{"formula": "In3Ga4P6As", "sg": "R3m, No. 160", "case": "+3% equibiaxial strain in (0001)", "xc": "r²SCAN", "calculated direct gap E_g,dir [eV]": 0.772}
{"formula": "AlInSbBi", "sg": "Pmm2, No. 25", "case": "-1.6% equibiaxial strain in (010)", "xc": "HSE06", "calculated direct gap E_g,dir [eV]": 0.235}